DFT results

Calculations on triclinic ordered BaSe0.75S1.25 in P1, No. 1 with HSE06@PBE yield a calculated smallest direct gap of 2.175 eV.
With PBE0@PBE, we obtain for an atomically thin sheet of Bi3AsSe6 (uniaxial Δa/a0 = +1.2%, with a the shortest lattice vector) a calculated smallest direct gap of 2.221 eV.
With B3LYP, we obtain for trigonal Sn2GeTe3 in P-3m1, No. 164 a calculated smallest direct gap of 0.782 eV.
With PBE, we obtain for trigonal ZnCd2SeTe2 in P3m1, No. 156 (ε_biax = +1.6% in the (10-10) plane, all other strains zero) (remark: doubtful: the gap is so narrow that the bands may be crossed or inverted) a calculated smallest direct gap of 0.097 eV.